Calculated properties

Formula & Case & Functional & Remark & Result \\
\hline
gas-phase reaction Co(acac)3 → Co(acac)2 + acac & acac: acetylacetonato & ωB97M(2)//PBE0-D3(BJ) & not checked against measurements; the functionals disagree widely & bond dissociation energy at 298 K (as an enthalpy) 255.8 kJ mol⁻¹ \\
gas-phase reaction MoCl5(C2H4) → MoCl5 + C2H4 & - & ωB97M(2)//PBE0-D3(BJ) & this method missed its lab check & bond dissociation energy at 298 K (as an enthalpy) 27.6 kJ mol⁻¹ \\
gas-phase reaction ZrCp2(OMe)2 → ZrCp2(OMe) + OMe & - & ωB97M-V//PBE0-D3(BJ) & not checked against measurements & bond dissociation energy at 298 K (as an enthalpy) 386.3 kJ mol⁻¹; Gibbs free energy change of the reaction at 298 K and 1 bar 335 kJ mol⁻¹; Gibbs free energy change of the reaction at 500 K and 1 bar 299 kJ mol⁻¹; Gibbs free energy change of the reaction at 700 K and 1 bar 263 kJ mol⁻¹ \\
gas-phase reaction Mg(iPrCp)2 → Mg(iPrCp) + iPrCp & - & r²SCAN-D4//PBE0-D3(BJ) & not checked against measurements & bond dissociation energy at 298 K (as an enthalpy) 317.8 kJ mol⁻¹ \\
gas-phase reaction Zr(NMe2)3(OMe) → Zr(NMe2)2(OMe) + NMe2 & - & PBE0-D3(BJ) & not checked against measurements & bond dissociation energy at 298 K (as an enthalpy) 348.0 kJ mol⁻¹; entropy of reaction at 298 K and 1 bar 189 J/(mol K) \\
gas-phase reaction BMeF2 → BF2 + Me & - & CCSD(T)//PBE0-D3(BJ) & not checked against measurements & bond dissociation energy at 298 K (as an enthalpy) 455.7 kJ mol⁻¹ \\
the gas-phase reaction LaCl2(NEt2) → LaCl2 + NEt2 & - & CCSD(T)//PBE0-D3(BJ) & not checked against measurements & bond dissociation energy at 298 K (as an enthalpy) 368.6 kJ mol⁻¹ \\
the gas-phase reaction HfCl(NMe2)3 → Hf(NMe2)3 + Cl & - & PBE0-D3(BJ) & not checked against measurements & bond dissociation energy at 298 K (as an enthalpy) 538.2 kJ mol⁻¹; entropy of reaction at 298 K and 1 bar 138 J/(mol K) \\